First-principles data

According to vdW-DF2, ZrCp(NMe2)3 adsorbed on bare Ti(0001) (coverage 0.84 per nm², intact) (remark: at best metastable, as a reacted form is lower in r2SCAN+rVV10) has a shortest bond from adsorbate C to surface Ti of 2.14 Å.

According to r²SCAN+rVV10, Ta(NtBu)(NEt2)3 adsorbed on bare TiN(100) (coverage 0.56 per nm², intact) has a shortest bond from adsorbate C to surface Ti of 2.74 Å, a shortest bond from adsorbate N to surface Ti of 2.28 Å, a shortest bond from adsorbate Ta to surface N of 2.39 Å, a largest change in Ta-N bond length on adsorption of 0.168 Å, a largest change in C-N bond length on adsorption of 0.032 Å and a largest change in C-C bond length on adsorption of 0.012 Å.

At the rev-vdW-DF2 level, CO adsorbed on Al-terminated Al3Ti(110) shows a shortest bond from adsorbate C to surface Ti of 2.06 Å and a C-O bond length within the adsorbate of 1.18 Å.

At the rev-vdW-DF2 level, adsorbed CHCCHCHC on the Al-terminated γ-TiAl(110) surface shows a shortest bond from adsorbate C to surface Ti of 2.06 Å, a shortest bond from adsorbate C to surface Al of 2.05 Å, a longest C-C bond length within the adsorbate of 1.47 Å and a C-H bond length within the adsorbate of 1.10 Å.

At the r²SCAN+rVV10 level, TiCp(NMe2)3 adsorbed on bare C54-TiSi2(001) (undissociated, 0.64 molecules/nm²) (remark: the thin slab distorts; the surface is metastable, as it has a lower form) shows a shortest bond from adsorbate C to surface Ti of 2.76 Å, a shortest bond from adsorbate H to surface Ti of 2.19 Å, a largest change in Ti-C bond length on adsorption of 0.026 Å, a largest change in C-H bond length on adsorption of 0.021 Å and a largest change in C-N bond length on adsorption of -0.014 Å.

At the rev-vdW-DF2 level, adsorbed CH2OH on Si/Ti-terminated Ti5Si3(0001) (remark: the program warned about an electronic state) shows a shortest bond from adsorbate C to surface Ti of 2.32 Å, a shortest bond from adsorbate O to surface Ti of 2.11 Å, a longest C-H bond length within the adsorbate of 1.13 Å, a C-O bond length within the adsorbate of 1.50 Å and a O-H bond length within the adsorbate of 0.98 Å.

According to r²SCAN+rVV10, AlMe3 adsorbed on bare anatase TiO2(001) (undissociated, 0.78 molecules/nm²) (remark: the real surface's reconstruction is left out; at best metastable, as a reacted form is lower in r2SCAN+rVV10; a bond of the surface opens) has a shortest bond from adsorbate C to surface Ti of 2.15 Å, a shortest bond from adsorbate Al to surface O of 1.77 Å and a largest change in Al-C bond length on adsorption of 0.318 Å.

At the rev-vdW-DF2 level, CNH adsorbed on Si-terminated TiSi(210) (axes b < c < a) shows a shortest bond from adsorbate C to surface Ti of 1.98 Å, a shortest bond from adsorbate C to surface Si of 2.10 Å, a shortest bond from adsorbate N to surface Ti of 2.21 Å, a C-N bond length within the adsorbate of 1.36 Å and a N-H bond length within the adsorbate of 1.03 Å.